According to r²SCAN+rVV10, a wurtzite Al0.67Sc0.33N(0001) thin-film capacitor with its top and bottom Mo(110) electrodes shorted together (8 cation planes thick, ordered alloy with zigzag chains of the rarer cation, bcc Mo strained to fit the film, single domain, with Ti in place of the metal of the electrode's first plane at its top interface) (remark: not checked against measurements; an interface reacted) has a difference in electron barrier height averaged over both contacts (upward minus downward polarisation) of -0.02 eV and a bias VTE on the top electrode for degenerate ±P states (linear approximation) of -0.45 V.
At the TASK on r²SCAN+rVV10 geometries level, a polar Pca2_1 Hf0.5Zr0.5O2(001) slab between the Ti faces of two TiN(111) electrodes shorted together (8 cation planes thick, ordered alloy, rock-salt TiN strained to fit the film, abrupt single-domain model, polarization counted from cubic fluorite, with 1/2 O added and 1/2 H added for each outermost cation at its top interface) (remark: not checked against measurements) shows a difference in electron barrier height averaged over both contacts (upward minus downward polarisation) of 0.47 eV.
According to TASK on r²SCAN+rVV10 geometries, a shorted capacitor of polar (Pca21) Hf0.5Zr0.5O2 (111) between Pt(111) electrodes (6 cation planes thick, ordered alloy, fcc Pt strained to fit the film, abrupt single-domain model, polarization counted from cubic fluorite, with 1 O added for each outermost cation at its top interface) (remark: not checked against measurements; an electrode reconstructed) has a difference in electron barrier height averaged over both contacts (upward minus downward polarisation) of 0.29 eV.
According to RPBE on r²SCAN+rVV10 geometries, a polar tetragonal (P4mm) PbZr0.5Ti0.5O3(001) slab between the (001) faces of two short-circuited iridium electrodes (16 cation planes thick, ending in (Zr,Ti)O2 below and PbO above, ordered alloy, fcc Ir strained to fit the film, abrupt single-domain model) (remark: not checked against measurements; a band edge is near the Fermi level in r2SCAN+rVV10, so carriers may spill into the film) has a difference in electron barrier height averaged over both contacts (upward minus downward polarisation) of 0.42 eV.
According to r²SCAN+rVV10, a wurtzite Al0.67Sc0.33N(0001) thin-film capacitor with its top and bottom Pt(111) electrodes shorted together (8 cation planes thick, ordered alloy with zigzag chains of the rarer cation, fcc Pt strained to fit the film, single domain, with 1/3 O added for each outermost cation at its top interface) (remark: not checked against measurements; an interface reacted) has a difference in electron barrier height averaged over both contacts (upward minus downward polarisation) of -0.58 eV, a [E(P↑) − E(P↓)]/A of -0.09 J m⁻² and a bias VTE on the top electrode for degenerate ±P states (linear approximation) of 0.04 V.
According to TASK on r²SCAN+rVV10 geometries, a shorted metal-ferroelectric-metal structure of Pca2_1 ZrO2(111) with Ru(0001) as top and bottom electrodes (6 cation planes thick, hcp Ru strained to fit the film, abrupt single-domain model, polarization counted from cubic fluorite, with 1 O removed for each outermost cation at its top interface) (remark: not checked against measurements) has a difference in electron barrier height averaged over both contacts (upward minus downward polarisation) of -0.31 eV.